First-principles data

At the DFT-PBEsol level, NiRuAl (#156) shows an incompressibility of 213 GPa.

According to DFT-PBEsol, Au (gold) (under biaxial strain of +3% in the (110) plane) has a room-temperature resistivity of 3 μΩ·cm. In the lab, unstrained Au (fcc, Fm-3m) shows a resistivity of 2.35 μΩ cm (293 K).